DFT results

Zn3In2VO8F (space group Cmc21) was studied in DFT-HSE06, where its formation energy equals -1.83 eV per atom. Within DFT-PBEsol, Fe3NiP10Se2 (space group P-1) is found to have a formation energy of -0.49 eV per atom. Ba₂MgF₆ (space group P3̄m1, trigonal) was studied in r2SCAN0, where its formation energy equals -4.16 eV per atom. RbPtIr₂O₆ (space group Cmmm, orthorhombic) was studied in DFT-r2SCAN, where its formation energy equals -0.94 eV per atom. Within DFT-r2SCAN, thorium nitride fluoride (ThNF) (space group R3̄m, rhombohedral) is found to have a formation energy of -3.13 eV per atom. Within DFT-r2SCAN, CoFe₄Te₄ (space group Pmm2, orthorhombic) is found to have a formation energy of -0.10 eV per atom. ThSn2N (space group P4/nmm) was studied in r2SCAN+rVV10, where its formation energy equals -1.03 eV per atom. ZnI₂Cl (space group C2, monoclinic) was studied in r2SCANh, where its formation energy equals -0.80 eV per atom. AgCu₂Cd₂V₃O₁₂ (space group I4₁/a, tetragonal) was studied in DFT-r2SCAN, where its formation energy equals -1.76 eV per atom. Within DFT-r2SCAN, Zr₃Pd (space group Cmcm, orthorhombic) is found to have a formation energy of -0.34 eV per atom. Po₂Te₃ (space group R3̄m, rhombohedral) was studied in r2SCAN+rVV10, where its formation energy equals 0.04 eV per atom. Within DFT-r2SCAN, TiC₄ (space group R3̄m, rhombohedral) is found to have a formation energy of 0.35 eV per atom. Within DFT-r2SCAN, Re₄FeOs₃ (space group P6̄m2, hexagonal) is found to have a formation energy of 0.01 eV per atom. Within rev-vdW-DF2, Rb₆PtGe₂O₂S₆ (space group P1̄, triclinic) is found to have a formation energy of -1.20 eV per atom. Within r2SCAN+rVV10, ordered MgIn₀.₂₅Ga₀.₇₅SbSe (space group Pm, monoclinic) is found to have a formation energy of -0.73 eV per atom. AgBi₅Te₂ (space group R3̄m, rhombohedral) was studied in r2SCAN+rVV10, where its formation energy equals -0.10 eV per atom. Cu₃TaTe₃Se (space group R3m, rhombohedral) was studied in r2SCAN+rVV10, where its formation energy equals -0.36 eV per atom. chalcopyrite magnesium silicon diphosphide (space group I4̄2d, tetragonal) was studied in DFT-HSE06, where its formation energy equals -0.50 eV per atom. Within r2SCAN+rVV10, Pd₂GeP₂Se (space group P1̄, triclinic) is found to have a formation energy of -0.36 eV per atom. PdBi2 (space group P4/mmm) was studied in r2SCAN+rVV10, where its formation energy equals -0.12 eV per atom. Within DFT-r2SCAN, LaScPd₂Bi₂ (space group R3m, rhombohedral) is found to have a formation energy of -0.98 eV per atom. AlWO4 (space group C2/m) was studied in r2SCAN+U, where its formation energy equals -2.67 eV per atom. Within DFT-r2SCAN, Ta₂O₃F₃ (space group Pmna, orthorhombic) is found to have a formation energy of -3.23 eV per atom. Hf₃Co₃SnSb₂ (space group Imm2, orthorhombic) was studied in DFT-r2SCAN, where its formation energy equals -0.57 eV per atom. nickel orthogermanate (Ni₂GeO₄) (space group Fd3̄m, cubic) was studied in r2SCAN+U+rVV10, where its formation energy equals -1.58 eV per atom. potassium metagallate (KGaO₂) (space group Pna2₁, orthorhombic) was studied in DFT-r2SCAN, where its formation energy equals -2.04 eV per atom. Within r2SCAN+rVV10, VRhGe (space group F-43m) is found to have a formation energy of -0.48 eV per atom. Ta3MnFe8Al4 (space group Pm-3m) was studied in DFT-r2SCAN, where its formation energy equals -0.21 eV per atom. LiHoS₂ (space group P4̄2₁m, tetragonal) was studied in r2SCAN+rVV10, where its formation energy equals -2.10 eV per atom. Within r2SCAN+rVV10, ScSbO₃ (space group R3m, rhombohedral) is found to have a formation energy of -2.61 eV per atom. Cs12Li5AuTa6O24 (space group Cm) was studied in r2SCANh, where its formation energy equals -2.43 eV per atom. Within DFT-r2SCAN, ScIr3B (space group P-6m2) is found to have a formation energy of -0.63 eV per atom.